We ran r2SCAN+U+rVV10 on CsTlMoBr<sub>6</sub> in P-31c and found that its formation energy is -1.0 eV per atom. We ran r2SCAN on Ag6SeF12 in R-3 and found that its shear modulus μ is 9.4 GPa, its elastic modulus is 26.8 GPa, its Poisson's coefficient ν is 0.43, its ρ<sub>calc</sub> is 5.55 g/cm3, its modulus of hydrostatic compression is 60.9 GPa and its elastic anisotropy index Aᵁ is 0.47. When Ti<sub>2</sub>MnCu in P4/mmm is calculated with r2SCAN, the interband imaginary permittivity ε″ at 0.5 eV is 33, the interband imaginary permittivity ε″ at 0.75 eV is 21, the interband imaginary permittivity ε″ at 1 eV is 21, the interband imaginary permittivity ε″ at 1.25 eV is 20, the interband imaginary permittivity ε″ at 1.5 eV is 21 and the interband imaginary permittivity ε″ at 2 eV is 22. When Ba<sub>2</sub>PtSbN in P4/mmm is calculated with r2SCAN+rVV10, the formation energy is -0.9 eV per atom. When MnPdPtGa in I-4m2 is calculated with r2SCAN, the minimum manganese–palladium bond distance d<sub>min</sub> is 2.68 Å, the minimum manganese–platinum bond distance d<sub>min</sub> is 2.68 Å and the minimum palladium–gallium bond distance d<sub>min</sub> is 2.68 Å. When ZrAuAl in P63mc is calculated with r2SCAN, the resistivity × MFP, worst axis is 53.1 ×10⁻¹⁶ Ω m². We ran HSE06 on Pr2Nd3PuN6 in C2/m (remark: 4f levels left out) and found that its calculated band gap E<sub>g</sub> is 0.0 eV. When Sc<sub>6</sub>PoO<sub>12</sub> in R-3 is calculated with r2SCAN, the minimum polonium–oxygen bond distance d<sub>min</sub> is 2.03 Å and the minimum scandium–oxygen bond distance d<sub>min</sub> is 2.05 Å. When Y<sub>5</sub>In<sub>4</sub>Ga in P4/mmm is calculated with r2SCAN, the volume-normalized absorption cross section of a small nanosphere in water (400–700 nm) is 14 μm²/μm³ and the volume-normalized absorption cross section of a small nanosphere in water (700–1350 nm) is 3.9 μm²/μm³. When CsVPS<sub>5</sub> in P-1 is calculated with r2SCAN+rVV10, the hydrostatic pressure coefficient of the energy gap is -27.5 meV/GPa, the calculated band gap volume deformation potential is 0.22 eV, the calculated V(∂E<sub>g</sub>^dir/∂V) is 0.36 eV, the logarithmic volume derivative of the magnetic moment is 0.09 and the modulus of hydrostatic compression is 8.1 GPa. We ran HSE06 on NaInOS in Pmc21 and found that its calculated smallest direct band-gap energy E<sub>g</sub>,dir is 3.17 eV and its calculated E<sub>g</sub>^SOC is 3.17 eV. We ran r2SCAN+SOC on BaFe<sub>2</sub>Al<sub>9</sub> in P6/mmm and found that its magneto-crystalline anisotropy energy density K<sub>MCA</sub> is 0.053 MJ/m³ and its magnetocrystalline anisotropy (MCA) is 0.036 meV per magnetic atom.